gas-phase dissociative ionization e⁻ + PhCF3 → C7H4F3 (SMILES FC(F)(F)c1[c]cccc1) + H⁺ + 2 e⁻, parent molecule: trifluoromethylbenzene
functional: B2GP-PLYP-D3(BJ)//ωB97X-D3(BJ)
remark: this method's mean absolute error is over its lab check's limit
thermochemical reaction threshold ΔE(0 K): 18.42 eV

Cu (space group Fm-3m), step along [001] on the (110) surface, unreconstructed, one layer high, from the vicinal (210) surface with terraces 3.8 Å wide
functional: r²SCAN+rVV10 on rescaled PBEsol geometries
remark: such dipoles came out smaller than the few measured ones
electric dipole moment of one repeat length of step (positive for work function change ΔΦ < 0): 0.037 D

alpha-quartz SiO2, N_{O}-Cu_{i} complex, charge +2, C1 symmetry, local vibrational mode: the only one, in a phonon gap
functional: PBEsol at r²SCAN's lattice
remark: its lab check passed, but had no case like this
ω_harm: 953 cm⁻¹

Y,F-codoped polar orthorhombic HfO2 (Pca2₁) with Y on 12.5% of cation sites and F on 6.25% of anion sites, zero external stress, random alloy modelled by one Hf28Y4O60F4 SQS
functional: r²SCAN+rVV10
Born effective charge Z* of Y (average): 3.97 e
Born effective charge Z* of Hf (average): 5.13 e
Born effective charge Z* of O (average): -2.56 e
Born effective charge Z* of F (average): -1.54 e

amorphous In-Ga-Zn oxide (In:Ga:Zn = 3:1:1), O atom (bonded to 4 In; 3.67 Å from the defect) at an O vacancy (charge 0; the missing O was bonded to 1 In and 2 Ga; nearest metals Ga at 1.6 Å, In at 1.7 Å, Ga at 2.4 Å, Zn at 2.6 Å and In at 3.4 Å)
functional: HSE06 on r²SCAN geometries
remark: such values missed their lab check; a learned potential made the glass
C_Q(¹⁷O): -1.77 MHz

amorphous InGaZnO4 of low density (5.53 g/cm³), Ga atom (bonded to 4 O; 3.79 Å from the defect) at an O vacancy (charge 0; the missing O was bonded to 1 Ga and 3 Zn; nearest metals Zn at 1.7 Å, Ga at 1.8 Å, Zn at 2.2 Å, Zn at 3.3 Å and Zn at 3.5 Å)
functional: DFT-r2SCAN
remark: not checked against measurements; a learned potential made the glass; with the core hole its sign may differ
initial-state Ga 1s binding energy relative to the average for gallium in the defect-free film: -0.06 eV
initial-state Ga 1s core-level binding energy shift relative to the same atom in the defect-free structure: -0.06 eV

GaN(0001), with NH2 on three in four of the top Ga atoms and NH3 on the rest, surface N atom (bonded to 2 H and Ga; accepting 2 H bonds from N, donating 2 H bonds to N; level with the surface's top heavy atom; one of 9 alike)
functional: r²SCAN on r²SCAN+rVV10 geometries
remark: the slab has an unscreened polarization field
N Bader charge (ground state): -1.38 e
net Bader charge of the core-ionized nitrogen atom, core-hole charge included: -1.28 e
difference between the highest and lowest initial-state N 1s shifts of like atoms: 0.36 eV

a-Al2O3 (7.2 OH/nm²), MoO2Cl2 adsorbed on a full inhibitor layer of (dimethylamino)trimethylsilane (bound by SiMe3(NMe2) + H* → SiC3H9* + C2H7N; 2.7 per nm²), 1.11 nm² of surface per supercell
functional: HSE06-D3(BJ)//r²SCAN+rVV10
remark: not checked against measurements; one patch of a glass that a learned potential made; the slab has a lower form
adsorption energy for molecular (undissociated) adsorption, negative if favorable: -0.85 eV

wurtzite Zn0.67Mg0.33O with Ti on 2.08% of the cation sites and compensating vacancies on 2.08% of the cation sites, stress-free, one quasi-random Zn30Mg16TiO48 cell, single domain
functional: DFT-PBEsol
remark: the same calculation in r2SCAN+rVV10 missed its lab check
d33: 17.2 pm/V
d31: -7.4 pm/V
d15: -10.8 pm/V
d33,f of a substrate-clamped film along the c axis: 8.64 pm/V

SiH3OC(CH3)(CHC(CH3)(O)) adsorbate on Rh(211)
functional: r²SCAN+rVV10//rev-vdW-DF2
remark: the same calculation in rev-vdW-DF2 missed its lab check; a lower, chelated state may have been missed; the slab's lower magnetic state isn't used
adsorption energy E_ads (negative = bound): -2.83 eV
formation energy w.r.t. CH4(g) + H2O(g) + SiH4(g) + H2(g): 3.00 eV

BF3 adsorbed on bare cubic TaN(100), distorted, coverage 0.65 per nm², intact
functional: vdW-DF2
remark: the thin slab distorts; the surface is metastable, as it has a lower form
shortest bond from adsorbate B to surface N: 1.50 Å

reaction Ru(tmm)(CO)3* → Ru(tmm)(CO)2* + CO* on Ru(0001), tmm: trimethylenemethane
functional: harmonic transition-state theory on r²SCAN+rVV10//rev-vdW-DF2
remark: the same calculation in rev-vdW-DF2 missed its lab check on barriers; the saddle is mainly another motion than the bond's breaking
log10 of the rate constant of the forward reaction in s⁻¹ at 200 °C: 8.8
log10 of the rate constant of the forward reaction in s⁻¹ at 300 °C: 9.4
log10 of the rate constant of the forward reaction in s⁻¹ at 400 °C: 9.9
300 °C reverse rate constant per site at unit coverages, log10(k/s⁻¹): 2.0
log10 of the reactive uptake coefficient per gas-surface collision at T = 300 °C: 0.0